HISS gives a near-interface oxygen interstitial in SiO2/4H-SiC(11-20) (0.4 Å into the amorphous SiO2 from interface 2, bonded to 1 C + 2 Si at charge 0, bonded to 2 Si at charge -2, Fermi level at the VBM of 4H-SiC, against O2 molecules) (remark: one site in one model; its rebonding leaves an atom further out short of a bond; not checked against measurements) an E_form(q = -2) of 5.09 eV.
r2SCAN meta-GGA predicts that an O atom (bonded to 2 In and 1 Ga; 3.31 Å from the defect) at interstitial H (charge -1; as a hydroxyl; nearest metals Ga at 2.2 Å, Ga at 2.4 Å, In at 2.7 Å, In at 3.0 Å and Ga at 3.2 Å) in amorphous In-Ga oxide (In:Ga = 1:5) (remark: not checked against measurements; a learned potential made the glass; metals trap two of the electrons, and in HSE06 such forms are almost never as stable as charge +1; includes a lasting rearrangement of the glass; without the cell's charged background, about 0.2 eV higher per unit of positive charge; with the core hole its sign may differ) has an initial-state O 1s binding energy relative to the average for oxygen in the defect-free film of -0.69 eV and an O 1s BE shift (initial state only, same atom, defective minus pristine) of -0.65 eV.
r2SCAN+rVV10 predicts that GaN (wurtzite), Li content 4.17% and Ta content 4.17% of cation sites (zero stress, single Ga44Li2Ta2N48 SQS, lowest-energy unconstrained switching path found, 48 f.u. reversed) (remark: not checked against measurements) has a ferroelectric switching barrier of 106.2 meV per formula unit.
HSE06 hybrid DFT predicts that Mn in an interstitial position (Mn_{i}) in zinc-blende Si0.5Ge0.5 (an ordered alloy, charge +2, spin 5/2, about Td symmetry, nucleus: Si with 4 Ge at 2.40 to 2.47 Å and 1 Mn at 2.51 Å, 2.51 Å from the atom with the most spin, mean of 4 alike) (remark: the isotropic part lacks core polarization) has a smallest-magnitude principal value of the ²⁹Si hyperfine tensor of 2.77 MHz, a ²⁹Si hyperfine parameter A2 (principal values ordered by magnitude) of 2.77 MHz and a silicon-29 hyperfine interaction along the principal axis of strongest coupling of 5.39 MHz.
r2SCAN on HSE06 geometries gives Al-site Hf (Hf_{Al}) in w-aluminum nitride (charge -1, spin 1, about Cs symmetry, nucleus: Al with 4 N at 1.87 to 1.90 Å, 3.07 Å from the atom with the most spin) (remark: the ground state is unsure; the isotropic part lacks core polarization) an isotropic ²⁷Al HFCC of 16.1 MHz and a ²⁷Al anisotropic hyperfine constant b (A∥ = a + 2b) of -0.26 MHz.
PBEsol on HSE06 geometries predicts that Si-site Mg (Mg_{Si}) in 3C-silicon carbide (F-43m) (3C polytype, charge -1, spin 1/2, about C3v symmetry, nucleus: Si with 4 C at 1.86 to 1.89 Å, 1.86 Å from the atom with the most spin, mean of 3 alike) (remark: the isotropic part lacks core polarization) has a ²⁹Si Fermi contact term of 16.8 MHz and a b(²⁹Si) (A∥ = a + 2b) of 0.27 MHz.
r2SCAN meta-GGA predicts that Ge-site Os (Os_{Ge}) in rutile germanium dioxide (P4_2/mnm) (net magnetization 3 μB (q = +1), 2 μB (q = 0)) (remark: the spin is unsure; such barriers missed their lab check, and real ones can be far lower) has a ΔEb for electron capture, q = +1 (classical, from potential energy curves along the configuration coordinate) of 0.30 eV, a Marcus barrier for conduction-band electron capture by the +1 charge state of 0.29 eV, a ΔEb for hole capture, q = 0 (classical, from potential energy curves along the configuration coordinate) of 0.04 eV and an Eb (Marcus), hole capture, q = 0 of 0.03 eV.
DD-r2SCAN predicts that the Sb–vacancy complex (Sb_{Si}–V_{Si}) in diamond cubic silicon (minimum-energy configuration at every charge state) (remark: the spin is unsure) has a relaxation volume at charge -1, Fermi level at the top of the valence band of -11.2 Å^3, a ΔV_rel (q = -1, EF = EC) of -8.5 Å^3, a dE_f/dε_∥ ((001) biaxial strain, tension positive, charge state -1, EF = E_VBM) of 88 meV/%, a minimum ∂E_form/∂ε over orientations, uniaxial tension along [110] with lateral relaxation, charge state -1, Fermi level at Ev of -41 meV/% and a strain coefficient of the formation energy (tension positive) for uniaxial loading along [110] with free lateral relaxation, most positive over orientations, charge -1, Fermi level at EV of 123 meV/%.